DFT results

* the reaction SiCl* → Cl* + Si* on Si-terminated hexagonal MoSi2(10-11): harmonic transition-state theory on RPBE//rev-vdW-DF2 log10 of the forward rate constant in s⁻¹ (200 °C) 4.1, log10 of the forward rate constant in s⁻¹ (300 °C) 5.6, log10 of the forward rate constant in s⁻¹ (400 °C) 6.6, log10 of the backward rate constant in s⁻¹ (300 °C, per site at unit coverages) 6.1
* the reaction SiH3SiH2SiH2* → SiH2SiH2* + SiH3* on Co/Si-terminated CoSi(100): harmonic transition-state theory on r2SCAN+rVV10//rev-vdW-DF2 (remark: the same calculation in rev-vdW-DF2 missed its lab check on barriers; an adsorbate has partly split; the slab's lower magnetic state isn't used) log10 of the forward rate constant in s⁻¹ (200 °C) 7.9, log10 of the forward rate constant in s⁻¹ (300 °C) 8.7, log10 of the forward rate constant in s⁻¹ (400 °C) 9.3
* reaction AlH3(N(CH3)3)* → AlH2(N(CH3)3)* + H* on Ir(111) precovered with 11.6 F per nm², periodic surface cell of 1.03 square nanometres: harmonic transition-state theory on optB88-vdW//rev-vdW-DF2 (remark: the same calculation in rev-vdW-DF2 missed its lab check on clean surfaces' barriers; it may split as it lands; the saddle has no imaginary mode on a rigid slab; may be too fast, as any rise to the separated fragments isn't counted) log10 of the forward rate constant in s⁻¹ (200 °C) 10.6, log10 of the forward rate constant in s⁻¹ (300 °C) 10.9, log10 of the forward rate constant in s⁻¹ (400 °C) 11.1
* CH3CH2CH* → CH3CH2C* + H* on the Si-terminated Mo3Si(110) surface: harmonic transition-state theory on r2SCAN+rVV10//rev-vdW-DF2 (remark: the same calculation in rev-vdW-DF2 missed its lab check on barriers) log10 of the forward rate constant in s⁻¹ (200 °C) 8.9, log10 of the forward rate constant in s⁻¹ (300 °C) 9.7, log10 of the forward rate constant in s⁻¹ (400 °C) 10.2, log10 of the backward rate constant in s⁻¹ (300 °C, per site at unit coverages) 11.1
* decomposition SiCl4* → SiCl3* + Cl* over Ni-terminated δ-Ni2Si(100), indexed with b < a < c: harmonic transition-state theory on optB88-vdW//rev-vdW-DF2 (remark: the same calculation in rev-vdW-DF2 missed its lab check on barriers; the saddle is mainly another motion than the bond's breaking) log10 of the forward rate constant in s⁻¹ (200 °C) 8.0, log10 of the forward rate constant in s⁻¹ (300 °C) 8.8, log10 of the forward rate constant in s⁻¹ (400 °C) 9.3, log10 of the backward rate constant in s⁻¹ (300 °C, per site at unit coverages) -1.1, log10 of the reaction probability per collision from the gas (300 °C) -0.1
* H-transfer step from adsorbed HCHO to the Ni(111) surface, HCHO* → HCO* + H*: harmonic transition-state theory on optB88-vdW//rev-vdW-DF2 (remark: the same calculation in rev-vdW-DF2 missed its lab check on barriers) log10 of the forward rate constant in s⁻¹ (200 °C) 10.2, log10 of the forward rate constant in s⁻¹ (300 °C) 10.8, log10 of the forward rate constant in s⁻¹ (400 °C) 11.2, log10 of the backward rate constant in s⁻¹ (300 °C, per site at unit coverages) 6.7, log10 of the reaction probability per collision from the gas (300 °C) 0.0
* the reaction Mo(CH2CHCH)Cp(CO)2* → MoCp(CO)2* + CH2CHCH* on Mo(110): harmonic transition-state theory on optB88-vdW//rev-vdW-DF2 (remark: the same calculation in rev-vdW-DF2 missed its lab check on barriers) log10 of the forward rate constant in s⁻¹ (200 °C) 8.9, log10 of the forward rate constant in s⁻¹ (300 °C) 9.7, log10 of the forward rate constant in s⁻¹ (400 °C) 10.3, log10 of the backward rate constant in s⁻¹ (300 °C, per site at unit coverages) 4.1
* decomposition of Nb(N(CH3)2)3* to Nb(N(CH3)2)2* and N(CH3)2* on the silicon-terminated (10-12) surface of NbSi2: harmonic transition-state theory on RPBE//rev-vdW-DF2 (remark: the surface itself rearranges; the barrier may be too low, as DFT didn't follow the whole path) log10 of the forward rate constant in s⁻¹ (200 °C) 1.4, log10 of the forward rate constant in s⁻¹ (300 °C) 3.4, log10 of the forward rate constant in s⁻¹ (400 °C) 4.8, log10 of the backward rate constant in s⁻¹ (300 °C, per site at unit coverages) 1.3
* decomposition of adsorbed Al(N(CH3)2)3Cl to adsorbed Al(N(CH3)2)2Cl and adsorbed N(CH3)2 on RhAl(110) terminated by both Al and Rh: harmonic transition-state theory on RPBE//rev-vdW-DF2 (remark: the barrier may be too low, as DFT didn't follow the whole path) log10 of the forward rate constant in s⁻¹ (200 °C) 4.5, log10 of the forward rate constant in s⁻¹ (300 °C) 5.9, log10 of the forward rate constant in s⁻¹ (400 °C) 6.9, log10 of the backward rate constant in s⁻¹ (300 °C, per site at unit coverages) -2.1
* the reaction Ni(CH3CH(CH2)CH3)Cl* → Ni(CH3C(CH2)CH3)Cl* + H* on Al/Ni-terminated NiAl(110): harmonic transition-state theory on optB88-vdW//rev-vdW-DF2 (remark: the same calculation in rev-vdW-DF2 missed its lab check on barriers; the barrier may be too low, as DFT didn't follow the whole path) log10 of the forward rate constant in s⁻¹ (200 °C) 8.9, log10 of the forward rate constant in s⁻¹ (300 °C) 9.6, log10 of the forward rate constant in s⁻¹ (400 °C) 10.1, log10 of the backward rate constant in s⁻¹ (300 °C, per site at unit coverages) 6.3
* the reaction Ni(acac)* + H* → Ni* + Hacac* on Ni/Si-terminated NiSi(111), Hacac: acetylacetone (enol), acac: acetylacetonate: harmonic transition-state theory on rev-vdW-DF2 (remark: this method missed its lab check on barriers; the barrier may be far too high, as the path may not begin at the reactant's lowest pose) log10 of the forward rate constant in s⁻¹ (200 °C, per site at unit coverages) -2.3, log10 of the forward rate constant in s⁻¹ (300 °C, per site at unit coverages) 0.7, log10 of the forward rate constant in s⁻¹ (400 °C, per site at unit coverages) 2.8, log10 of the backward rate constant in s⁻¹ (300 °C, per site at unit coverages) 9.1
* reaction CNH* → NH* + C* on Sc/Si-terminated ScSi(010) (axes c < a < b): harmonic transition-state theory on rev-vdW-DF2 (remark: this method missed its lab check on barriers; the program warned about an electronic state) log10 of the forward rate constant in s⁻¹ (200 °C) 1.1, log10 of the forward rate constant in s⁻¹ (300 °C) 3.2, log10 of the forward rate constant in s⁻¹ (400 °C) 4.7, log10 of the backward rate constant in s⁻¹ (300 °C, per site at unit coverages) 6.5
* reaction AlF* + H* → Al* + HF* on Al-terminated γ-TiAl(110): harmonic transition-state theory on rev-vdW-DF2 (remark: this method missed its lab check on barriers; the saddle has no imaginary mode on a rigid slab) log10 of the forward rate constant in s⁻¹ (200 °C, per site at unit coverages) -15.4, log10 of the forward rate constant in s⁻¹ (300 °C, per site at unit coverages) -10.3, log10 of the forward rate constant in s⁻¹ (400 °C, per site at unit coverages) -6.7, log10 of the backward rate constant in s⁻¹ (300 °C, per site at unit coverages) 11.1
* elementary step TiI3* → TiI2* + I* at the Si/Ti-terminated (0001) surface of Ti5Si3: harmonic transition-state theory on RPBE//rev-vdW-DF2 (remark: its magnetic state may differ from rev-vdW-DF2's; the saddle is mainly another motion than the bond's breaking) log10 of the forward rate constant in s⁻¹ (200 °C) 11.4, log10 of the forward rate constant in s⁻¹ (300 °C) 11.6, log10 of the forward rate constant in s⁻¹ (400 °C) 11.7
* hydrogen transfer to the surface (C2H5* → C2H4* + H*) on θ-CuAl2(001) with Al termination and an initial N adatom density of 10.9 nm⁻², periodic surface cell of 1.46 square nanometres: harmonic transition-state theory on optB88-vdW//rev-vdW-DF2 (remark: the same calculation in rev-vdW-DF2 missed its lab check on clean surfaces' barriers; the surface itself rearranges; may include a further rebuilding of the surface) log10 of the forward rate constant in s⁻¹ (200 °C) -1.5, log10 of the forward rate constant in s⁻¹ (300 °C) 1.0, log10 of the forward rate constant in s⁻¹ (400 °C) 2.7, log10 of the backward rate constant in s⁻¹ (300 °C, per site at unit coverages) 9.0
* the reaction RhCl(PF3)2* → RhCl(PF3)* + PF3* on Rh(111) precovered with 6.4 CH3 per nm², 1.57 nm² cell: harmonic transition-state theory on rev-vdW-DF2 (remark: this method missed its lab check on clean surfaces' barriers; the barrier may be too high, as the path starts above the reactants' lowest state; may be too fast, as any rise to the separated fragments isn't counted) log10 of the forward rate constant in s⁻¹ (200 °C) 3.7, log10 of the forward rate constant in s⁻¹ (300 °C) 5.3, log10 of the forward rate constant in s⁻¹ (400 °C) 6.4, log10 of the reaction probability per collision from the gas (300 °C, if the layer doesn't block it) 0.0
* elementary step TiH(NH2)Cl* → Ti(NH2)Cl* + H* at the N/Ti-terminated (100) surface of TiN: harmonic transition-state theory on RPBE//rev-vdW-DF2 log10 of the forward rate constant in s⁻¹ (200 °C) 0.3, log10 of the forward rate constant in s⁻¹ (300 °C) 2.5, log10 of the forward rate constant in s⁻¹ (400 °C) 4.1, log10 of the backward rate constant in s⁻¹ (300 °C, per site at unit coverages) 9.4
* CH2CH(a) → CH2(a) + CH(a) at the Si-terminated Mo5Si3(110) surface: harmonic transition-state theory on rev-vdW-DF2 (remark: this method missed its lab check on barriers) log10 of the forward rate constant in s⁻¹ (200 °C) 3.1, log10 of the forward rate constant in s⁻¹ (300 °C) 4.9, log10 of the forward rate constant in s⁻¹ (400 °C) 6.1, log10 of the backward rate constant in s⁻¹ (300 °C, per site at unit coverages) 3.8
* decomposition of adsorbed Ni(cyclo[CCHCHCHCH])(CH2CHCH2) to adsorbed Ni(CH2CHCH2) and adsorbed cyclo[CCHCHCHCH] on the silicon-terminated (111) surface of NiSi2: harmonic transition-state theory on r2SCAN+rVV10//rev-vdW-DF2 (remark: the same calculation in rev-vdW-DF2 missed its lab check on barriers; the barrier may be far too high, as the path may not begin at the reactant's lowest pose) log10 of the forward rate constant in s⁻¹ (200 °C) 5.9, log10 of the forward rate constant in s⁻¹ (300 °C) 7.4, log10 of the forward rate constant in s⁻¹ (400 °C) 8.4, log10 of the backward rate constant in s⁻¹ (300 °C, per site at unit coverages) 2.6
* splitting of molecularly adsorbed Si2 into 2 Si adatoms on Al/Ir-terminated IrAl(110): harmonic transition-state theory on RPBE//rev-vdW-DF2 (remark: the saddle is mainly another motion than the bond's breaking) log10 of the forward rate constant in s⁻¹ (200 °C) 11.7, log10 of the forward rate constant in s⁻¹ (300 °C) 11.9, log10 of the forward rate constant in s⁻¹ (400 °C) 12.0, log10 of the backward rate constant in s⁻¹ (300 °C, per site at unit coverages) 5.9
* the reaction CH3NH* → CH2NH* + H* on Ru(10-11): harmonic transition-state theory on r2SCAN+rVV10//rev-vdW-DF2 (remark: the same calculation in rev-vdW-DF2 missed its lab check on barriers) log10 of the forward rate constant in s⁻¹ (200 °C) 8.6, log10 of the forward rate constant in s⁻¹ (300 °C) 9.3, log10 of the forward rate constant in s⁻¹ (400 °C) 9.9, log10 of the backward rate constant in s⁻¹ (300 °C, per site at unit coverages) 2.7
* the reaction TaF* → Ta* + F* on N-terminated ε-TaN(10-11): harmonic transition-state theory on r2SCAN+rVV10//rev-vdW-DF2 (remark: the same calculation in rev-vdW-DF2 missed its lab check on barriers) log10 of the forward rate constant in s⁻¹ (200 °C) -2.5, log10 of the forward rate constant in s⁻¹ (300 °C) 0.0, log10 of the forward rate constant in s⁻¹ (400 °C) 1.9, log10 of the backward rate constant in s⁻¹ (300 °C, per site at unit coverages) 6.5
* the reaction HfHN* → HfN* + H* on Hf/N-terminated HfN(100): harmonic transition-state theory on RPBE//rev-vdW-DF2 (remark: the program warned about an electronic state) log10 of the forward rate constant in s⁻¹ (200 °C) 4.8, log10 of the forward rate constant in s⁻¹ (300 °C) 6.2, log10 of the forward rate constant in s⁻¹ (400 °C) 7.3, log10 of the backward rate constant in s⁻¹ (300 °C, per site at unit coverages) 9.4
* H-transfer step from adsorbed CH3 to the Co(0001) surface, CH3* → CH2* + H*: harmonic transition-state theory on r2SCAN+rVV10//rev-vdW-DF2 (remark: the same calculation in rev-vdW-DF2 missed its lab check on barriers) log10 of the forward rate constant in s⁻¹ (200 °C) 5.6, log10 of the forward rate constant in s⁻¹ (300 °C) 7.0, log10 of the forward rate constant in s⁻¹ (400 °C) 8.0, log10 of the backward rate constant in s⁻¹ (300 °C, per site at unit coverages) 8.6